According to r²SCAN+rVV10, Ca2AcCu3O6 (space group P4/mmm) has a site magnetic moment (max.) of 0.28 μB, a spontaneous magnetization of 0.00 T, an absolute spin polarisation at the Fermi level of 0.0 % and an energy of the lowest non-ferromagnetic order relative to the ferromagnetic state of -13 meV per magnetic atom.

At the DFT-r2SCAN level, tetragonal Mn₂Ir₄P (manganese iridium phosphide) (space group I4/mmm) shows a site magnetic moment (max.) of 3.44 μB, a spontaneous magnetization of 0.00 T, an absolute spin polarisation at the Fermi level of 0.0 % and an energy of the lowest non-ferromagnetic order relative to the ferromagnetic state of -211 meV per magnetic atom.

According to DFT-r2SCAN, cubic BaBi₄Sb₃ (barium bismuth antimonide) (space group Pm-3m) (remark: the magnetic order is undecided) has a site magnetic moment (max.) of 0.24 μB, a spontaneous magnetization of 0.04 T, an absolute spin polarisation at the Fermi level of 66 % and an energy of the lowest non-ferromagnetic order relative to the ferromagnetic state of 3 meV per magnetic atom.

According to DFT-r2SCAN, hexagonal YbRh₆P₄ (ytterbium rhodium phosphide) (space group P-6m2) (remark: the magnetic order is undecided) has a site magnetic moment (max.) of 0.28 μB, a spontaneous magnetization of 0.02 T, an absolute spin polarisation at the Fermi level of 34 % and an energy of the lowest non-ferromagnetic order relative to the ferromagnetic state of 2 meV per magnetic atom.

At the DFT-r2SCAN level, orthorhombic AcGe (actinium germanide) (space group Cmcm) shows a site magnetic moment (max.) of 0.13 μB, a spontaneous magnetization of 0.09 T, an absolute spin polarisation at the Fermi level of 11 % and an energy of the lowest non-ferromagnetic order relative to the ferromagnetic state of 19 meV per magnetic atom.

At the DFT-r2SCAN level, orthorhombic VRhGe (vanadium rhodium germanide) (space group Pnma) shows a site magnetic moment (max.) of 1.93 μB, a spontaneous magnetization of 0.00 T, an absolute spin polarisation at the Fermi level of 0.0 % and an energy of the lowest non-ferromagnetic order relative to the ferromagnetic state of -103 meV per magnetic atom.

According to DFT-r2SCAN, hexagonal YbZnSi (ytterbium zinc silicide) (space group P-6m2) (remark: the magnetic order is undecided) has a site magnetic moment (max.) of 0.26 μB, a spontaneous magnetization of 0.05 T, an absolute spin polarisation at the Fermi level of 77 % and an energy of the lowest non-ferromagnetic order relative to the ferromagnetic state of 1 meV per magnetic atom.

At the r²SCAN+U level, LiCo2CrO4 (space group Cmmm) shows a site magnetic moment (max.) of 2.59 μB, a spontaneous magnetization of 0.47 T and an energy of the lowest non-ferromagnetic order relative to the ferromagnetic state of -58 meV per magnetic atom.

At the r²SCAN+rVV10 level, rhombohedral NaY₄C₂H (space group R-3m) shows a site magnetic moment (max.) of 0.08 μB, a spontaneous magnetization of 0.05 T, an absolute spin polarisation at the Fermi level of 19 % and an energy of the lowest non-ferromagnetic order relative to the ferromagnetic state of 16 meV per magnetic atom.

At the DFT-r2SCAN level, orthorhombic SrPtRh₂O₆ (strontium platinum rhodium oxide) (space group Cmmm) shows a site magnetic moment (max.) of 0.34 μB, a spontaneous magnetization of 0.14 T, an absolute spin polarisation at the Fermi level of 1 % and an energy of the lowest non-ferromagnetic order relative to the ferromagnetic state of 13 meV per magnetic atom.

According to DFT-r2SCAN, Pa4Ge3 (space group I-43d) has a site magnetic moment (max.) of 0.68 μB, a spontaneous magnetization of 0.27 T, an absolute spin polarisation at the Fermi level of 45 % and an energy of the lowest non-ferromagnetic order relative to the ferromagnetic state of 12.9 meV per magnetic atom.

According to DFT-r2SCAN, hexagonal Y₃Al₄C₅ (yttrium aluminum carbide) (space group P6₃/mmc) has a site magnetic moment (max.) of 0.17 μB, a spontaneous magnetization of 0.05 T and an absolute spin polarisation at the Fermi level of 12 %.